Computed values

When a neutral Cd atom on Ga's site in clean GaAs(001)-β2(2×4) (2.55 nm² cell) is calculated with r2SCAN+rVV10 (remark: a carrier lies partly on the slab's underside), the mean length of the Cd atom's bonds to the host (in the second atomic layer (a fourfold site)) is 2.67 Å, the mean length of the Cd atom's bonds to the host (in the second atomic layer (a threefold site)) is 2.57 Å, the average cadmium–host bond distance in the fourth atomic layer is 2.62 angstrom and the d_avg of the Cd–host bonds with Cd in atomic layer 6 is 2.59 angstrom.